First-principles data

a-CaMgSi2O6, one triplet O2 molecule, most favorable site in one cell, center to nearest glass atom 2.45 Å before insertion, shortest contact after insertion 2.63 Å for O–O by PBE0-D3(BJ) on r²SCAN+rVV10 geometries (remark: not checked against measurements; a learned potential made the glass; the search can miss sites where the gas takes an electron or reacts) -> gas insertion energy E_ins (w.r.t. the free gas, negative for binding) 0.15 eV
In atom inserted into amorphous Y2O3, defect charge 0, energetically preferred site of each cell, arithmetic mean over cells by PBEsol on r²SCAN geometries (remark: not checked against measurements; a learned potential made the glass) -> solution energy referenced to bulk In 1.63 eV, E_sol (ref. free In atom) -1.09 eV
trimolybdenum silicide (Pm-3n), point defect Ag_Si, Δμ_i ≤ 0 and vacancy E_f ≥ 0 as the only bounds on the rich limits, no limits from other compounds by RPBE on r²SCAN geometries (remark: not checked against measurements) -> Ag impurity formation energy in the Mo-rich limit, referenced to bulk Ag 1.47 eV, Ag impurity formation energy in the Si-rich limit, referenced to bulk Ag 2.69 eV
TaB2 (P6/mmm), Au on B's site by optB86b-vdW on r²SCAN geometries (remark: not checked against measurements) -> heat of solution of gold (references: bulk Au and bulk B) 4.18 eV
titanium aluminum carbide Ti2AlC (P63/mmc), F bound to the Al vacancy, vacancy creation plus F insertion beside 3 Ti, HF dissociating to supply F and give off H2, removed Al at the pure element's chemical potential by RPBE on rescaled r²SCAN geometries (remark: not checked against measurements) -> solution energy without ZPE correction 1.20 eV, ΔE_sol (with r2SCAN ZPE correction) 1.15 eV
Ti2N (P42/mnm), Ar trapped at a vacancy of N, Ar next to 6 Ti, including the vacancy's formation, Ar taken from Ar gas, removed N referred to the pure element by r²SCAN+rVV10 on rescaled r²SCAN geometries (remark: not checked against measurements) -> solution energy without ZPE correction 11.44 eV, ΔE_sol (with r2SCAN ZPE correction) 11.50 eV
ZrSi2 (Cmcm), La on Si's site, the lowest of the inequivalent sites by RPBE on r²SCAN geometries (remark: not checked against measurements) -> heat of solution of lanthanum (references: bulk La and bulk Si) 3.37 eV
vanadium aluminum carbide (P63/mmc), point defect Ti_Al by PBEsol on r²SCAN geometries (remark: not checked against measurements) -> heat of solution of titanium (references: bulk Ti and bulk Al) 0.59 eV
ZrB2 (P6/mmm), interstitial Rh by PBEsol on r²SCAN geometries (remark: not checked against measurements; may not be converged with the cell's size; it pushes an atom of B off its site) -> solution energy of Rh relative to bulk Rh 7.67 eV
RuAl (Pm-3m), Sb on Al's site, rich limits set by the pure elements or spontaneous vacancies, ignoring other compounds by RPBE on r²SCAN geometries (remark: not checked against measurements) -> Sb impurity formation energy in the Ru-rich limit, referenced to bulk Sb -0.19 eV, Sb impurity formation energy in the Al-rich limit, referenced to bulk Sb 1.07 eV
zirconium nitride (Fm-3m), P bound to the Zr vacancy, P adjacent to 1 N, relative to the defect-free crystal and gas-phase P2, pure Zr as reservoir for the removed Zr by r²SCAN (remark: not checked against measurements) -> solution energy without ZPE correction 4.65 eV, heat of solution with zero-point correction 4.69 eV
amorphous GeSe2, one triplet O2 molecule, at one cell's lowest site, centred 3.32 Å from the nearest atom of the undisturbed glass, closest contact O to Se 3.17 Å by rev-vdW-DF2 on r²SCAN+rVV10 geometries (remark: not checked against measurements; a learned potential made the glass; the search can miss sites where the gas takes an electron or reacts) -> gas insertion energy E_ins (w.r.t. the free gas, negative for binding) -0.23 eV
titanium nitride (Fm-3m), point defect Sb_Ti by r²SCAN (remark: not checked against measurements) -> heat of solution of antimony (references: bulk Sb and bulk Ti) 8.43 eV
aluminum (Fm-3m), point defect Cd_Al by RPBE on r²SCAN geometries (remark: not checked against measurements) -> solution energy of Cd relative to bulk Cd 0.64 eV
titanium disilicide (Cmcm), point defect Mo_Si, most stable of the symmetry-inequivalent sites, chemical-potential limits from the pure elements or the onset of spontaneous vacancies, other compounds neglected by PBEsol on r²SCAN geometries (remark: not checked against measurements) -> Mo impurity formation energy in the Ti-rich limit, referenced to bulk Mo 0.54 eV, Mo impurity formation energy in the Si-rich limit, referenced to bulk Mo 1.55 eV
titanium aluminum nitride Ti2AlN (P63/mmc), C bound to the N vacancy, C adjacent to 6 Ti, counting the cost of creating the vacancy, diamond as C source, pure N as sink for the removed atom by r²SCAN+rVV10 on rescaled r²SCAN geometries (remark: not checked against measurements) -> solution energy without ZPE correction 1.88 eV
zirconium (P63/mmc), point defect Be_Zr by RPBE on r²SCAN geometries (remark: not checked against measurements) -> solution energy of Be relative to bulk Be 0.76 eV
Ni atom inserted into amorphous GeS2, +2 charge state, Fermi level at the middle of the gap, averaged over supercells using the most stable site in each by r²SCAN (remark: not checked against measurements; a learned potential made the glass; the guest binds to a flaw of the glass in some cells) -> solution energy referenced to bulk Ni 1.36 eV, E_sol (ref. free Ni atom) -3.23 eV
Ni atom inserted into amorphous La2Si2O7, +3 charge state, Fermi level at the middle of the gap, averaged over supercells using the most stable site in each by r²SCAN (remark: not checked against measurements; a learned potential made the glass; the glass settled further in some cells) -> solution energy referenced to bulk Ni 3.05 eV, E_sol (ref. free Ni atom) -1.54 eV
intermetallic ScAl (Pm-3m), point defect Sn_Al by PBEsol on r²SCAN geometries (remark: not checked against measurements) -> heat of solution of tin (references: bulk Sn and bulk Al) 0.01 eV
dinickel silicide (Pnma), point defect Co_Si by optB86b-vdW on r²SCAN geometries (remark: not checked against measurements) -> heat of solution of cobalt (references: bulk Co and bulk Si) 1.96 eV
tantalum hemicarbide (P-3m1), point defect Fe_Ta by PBEsol on r²SCAN geometries (remark: not checked against measurements) -> heat of solution of iron (references: bulk Fe and bulk Ta) 2.25 eV
cobalt disilicide (Fm-3m), point defect F_i, energetically most favorable site, F supplied by HF precursor, H2 given off by RPBE on rescaled r²SCAN geometries (remark: not checked against measurements) -> solution energy without ZPE correction 2.42 eV, ΔE_sol (with r2SCAN ZPE correction) 2.36 eV
W2N (I41/amd), Fe on W's site by PBEsol on r²SCAN geometries (remark: not checked against measurements; the host's order may not be its lowest) -> heat of solution of iron (references: bulk Fe and bulk W) -0.09 eV